Computed values

## PtRuTi2 [Cmcm, No. 63]
DFT (r2SCAN) results
nearest-neighbour bond length d(Ti–Pt): 2.60 Å
nearest-neighbour bond length d(Ti–Ru): 2.63 Å

## NaNiS3U [Cmcm, No. 63]
DFT (r2SCAN) results
⟨q_Bader⟩(Na): 0.89 e
⟨q_Bader⟩(Ni): 0.37 e
⟨q_Bader⟩(U): 2.02 e
⟨q_Bader⟩(S): -1.09 e

## CoO24P6Ti3V2 [P1, No. 1]
r2SCAN+U results
C11: 211 GPa
C12: 87.0 GPa
C13: 92.2 GPa
C22: 230 GPa
C23: 99.8 GPa
C33: 230 GPa

## InO9Ta3 [Pnma, No. 62]
DFT (r2SCAN) results
theoretical bandgap: 2.82 eV

## Li6CoCl8 [Fm-3m]
r2SCAN+U results
magnetic moment per atom: 0.00 μB/atom

## AuBr4Cs [P2_1/c, No. 14]
r2SCAN+rVV10 results
formation energy per atom: -0.88 eV per atom

## Li3NbO4 [I4/mmm, No. 139]
DFT (r2SCAN) results
energy separation between the two highest valence bands: 0.00 eV

## MnNi5Si [P4/mmm, No. 123]
DFT (r2SCAN) results
number of electrons in occupied 3d states per Mn atom: 5.6
occupied Mn 3d band centre relative to EF: -2.64 eV
number of electrons in occupied 3d states per Ni atom: 8.9
occupied Ni 3d band centre relative to EF: -1.96 eV
number of electrons in occupied 3p states per Si atom: 3.1
occupied Si 3p band centre relative to EF: -4.38 eV

## TlGa2I3 [I4/mmm]
hybrid DFT (HSE06) results
theoretical smallest valence-to-conduction band separation at the same k-point: 2.12 eV
theoretical SOC-corrected band gap: 1.96 eV
theoretical lowest direct energy gap with spin–orbit effects: 1.96 eV

## SrSn2Cl6·5H2O [C2/c]
r2SCAN+rVV10 results
number of electrons in occupied 1s states per H atom: 0.4
VBM-referenced center of mass of the occupied H 1s partial DOS: -7.38 eV
number of electrons in occupied 3p states per Cl atom: 5.5
VBM-referenced center of mass of the occupied Cl 3p partial DOS: -2.02 eV

## Ba2Rh5Ga4 [Fmmm]
DFT (r2SCAN) results
ρ × λ (worst axis): 35.6 ×10⁻¹⁶ Ω m²

## RbCrGeSe3 [P21/m]
r2SCAN+rVV10 results
formation energy per atom: -0.86 eV per atom